With transition-state theory on HSE06-D3(BJ)//r2SCAN+rVV10, we obtain for the reaction O-Fe(acac)2* + H2O → O-Fe(OH)(acac)* + Hacac (co-reactant's ligand exchange; following O-H* + Fe(acac)3 → O-Fe(acac)2* + Hacac; the grafted Fe is bonded to one O of the surface) on α-cristobalite SiO2(101) with 4.9 single silanols per nm² (1.63 nm² cell) (remark: r2SCAN+rVV10 missed its lab check on barriers; a higher saddle may lie on the way; a lower path may exist; the products lie above the transition state) a log10 of the number of barrier crossings per second per free site from the gas at 1 Torr, 100 °C of -0.5, a log10 of the number of barrier crossings per second per free site from the gas at 1 Torr, 200 °C of -0.2, a log10 of the number of barrier crossings per second per free site from the gas at 1 Torr, 300 °C of 0.1, a log10 of the number of barrier crossings per second per free site from the gas at 1 Torr, 400 °C of 0.2, a log₁₀ of the first-order rate constant for reaction from the adsorbed state, in s⁻¹, at 100 °C of 0.9 and a log₁₀ of the first-order rate constant for reaction from the adsorbed state, in s⁻¹, at 200 °C of 3.4.